MS0 run on LuOBr in R-3m finished: conduction-band effective mass = 1.33 mₑ
rev-vdW-DF2 run on BaSrTe2 in P4/mmm, (110) surface, 10.2 Å film finished: IP = 4.50 eV
DFT-r2SCAN run on Hf1 Ni6 Si6(10-11) in P6/mmm, #191, 3.7 Å thick film finished: DOS within ~0.2 eV of EF = 0.781 states/eV per atom
mBEEF run on D022 WNi3 finished: DOS within ~0.2 eV of EF = 0.661 states/eV per atom, mean Fermi velocity ⟨vF⟩ = 3.175 10⁵ m/s
DFT-r2SCAN run on ordered Zr0.5Ti0.5MoC2(010) in C2/m, #12, 6.2 Å thick film finished: surface energy γ = 2.97 J m-2
DFT-PBEsol run on Hf1 N5 Ti5 in C2/m, #12, Zr substitutional on Hf, 1 out of 4 finished: DOS within ~0.4 eV of EF = 0.469 states/eV per atom
HSE06+D3 run on I6 Sn1 Sr2 in C2/m, #12, free-standing 2D crystal, 1 layer thick finished: mean distance to the closest neighbouring atom = 3.240 Å, thickness between the outermost atoms = 3.629 Å, length of lattice vector a = 4.701 Å, lattice constant b = 24.51 Å
HSE06+D3(BJ) run on VPt2S4Te2 in C2/m (remark: doubtful: it includes the strain energy of another functional's geometry) finished: ΔEf = -0.52 eV per atom
optB88-vdW run on Hf2V3Rh in R-3m (remark: doubtful: the average over energy may be far from the value at the Fermi level itself, and can even change the other way) finished: DOS within ~0.4 eV of EF = 0.934 states/eV per atom
DFT (LDA) run on Rh2 Sc3, (0001)-cut slab, approximately 11 Å thick, with Hf on the outermost Sc sites finished: vacuum work function = 3.17 eV
r2SCAN+rVV10 run on PdNiGe in P4/nmm, neutral N interstitial, 24-atom cell, from the pure elements finished: defect formation enthalpy ΔHf = 3.91 eV
DFT-r2SCAN run on Au3 Bi3 In4 in P3m1, #156, Cu substitutional on Au (next to 3 Au and 4 In), 1 out of 9 finished: DOS within ~0.4 eV of EF = 0.399 states/eV per atom
DFT-r2SCAN run on TiCoIr in Imma finished: ρ = 12.00 g/cc, mean distance to the closest neighbouring atom = 2.525 Å, length of lattice vector a = 4.705 Å, lattice constant b = 5.139 Å, length of lattice vector c = 6.845 Å, average nearest-neighbor distance around Co (CN = 6) = 2.412 Å
DFT-r2SCAN run on C1 Mg1 Ni1 Rh2 in P4/mmm, #123, Co substitutional on Rh, 1 out of 12 finished: ΔE_sub = 0.88 eV
PBEsol+D3(BJ) run on δ-gallium selenide, free-standing 2D crystal, 2 layers thick finished: IP = 5.44 eV; vs expt.: GaSe (phase not stated): ionisation energy = 5.4 eV
DFT-PBEsol run on Au8 V1(001) in I4/mmm, #139, 8.0 Å thick film (remark: not the ground state) finished: surface energy γ = 1.34 J m-2
DFT-HSE06 run on Hf1 Mo1 Zr1(100) in I4mm, #107, 8.4 Å thick film finished: vacuum work function = 3.21 eV
DFT-PBEsol run on Al1 Pt1 Ta1 in F-43m, #216, neutral Al-on-Pt antisite defect, relative to the pure elements, supercell of 24 atoms (remark: doubtful) finished: defect formation enthalpy ΔHf = 5.06 eV
DFT-HSE06 run on ordered W1.5Mo1.5Al(10-10) in R32, #155, 10.1 Å thick film finished: theoretical band-gap energy = 0.00 eV
DFT-PBEsol run on Os2 Si2 U1 in Fmmm, #69, Sb substitutional on Si, 1 out of 16 finished: ΔE_sub = 2.20 eV
DFT-r2SCAN run on ordered InAs0.25Sb0.75 in I-42m, #121, neutral In vacancy, relative to the pure elements, supercell of 32 atoms (remark: doubtful) finished: defect formation enthalpy ΔHf = 2.77 eV
DFT-r2SCAN run on lithium thiogallate in I-42d, #122 finished: θD^el = 348.1 K
SCAN+rVV10 run on Hf2 O6 Sn1 Sr1 in R3, #146, neutral O vacancy (next to 2 Hf and 1 Sn), relative to the pure elements, supercell of 30 atoms (remark: doubtful: it includes the strain energy of another functional's geometry) finished: defect formation enthalpy ΔHf = 5.80 eV
r2SCAN+SOC run on Pt2 Ru1 Sc3(110) in P4/mmm, #123, 9.3 Å thick film finished: vacuum work function = 3.95 eV
rVV10 run on 3R-silver indium oxide, Nb substitutional on Ag, 1 out of 7 (remark: doubtful: the moment doesn't fit the electron count, so bands are partly filled on this k-mesh) finished: total magnetic moment per cell = 2.577 μ_B, highest spin magnetic moment among all atomic sites = 1.639 μ_B
DFT-HSE06 run on ZrTaW14 in Cmmm, neutral W vacancy (site 6 of 6), 32-atom cell finished: DOS within ~0.4 eV of EF = 0.400 states/eV per atom
DFT-PBEsol run on At1 Ba2 Na1 O6 in Fm-3m, #225 finished: bulk modulus B0 = 80 GPa
SevenNet-l3i5 (machine-learned potential) run on Cr2CO in Cmcm finished: average volume per atom = 10.4 A^3/atom
DFT-r2SCAN run on Au1 Br6 Cs2 Cu1(100) in I4/mmm, #139, 7.5 Å thick film finished: theoretical min. direct gap = 1.158 eV
DFT-PBEsol run on Al3 Mn1 V12 in Pmmm, #47, neutral vanadium vacancy (site 1 of 5), relative to the pure elements, supercell of 32 atoms finished: defect formation enthalpy ΔHf = 3.26 eV
DFT-r2SCAN run on ordered Mg0.625Cd0.375S in P-4, #81, neutral Cd-on-Mg antisite defect (site 4 of 4), relative to the pure elements, supercell of 32 atoms finished: defect formation enthalpy ΔHf = 1.74 eV
DFT-r2SCAN run on Ga1 Pd1 Rh1 Zn1(110) in F-43m, #216, 12.7 Å thick film finished: mean distance to the closest neighbouring atom = 2.560 Å, film thickness (nucleus to nucleus) = 10.98 Å, min. internuclear distance = 2.490 Å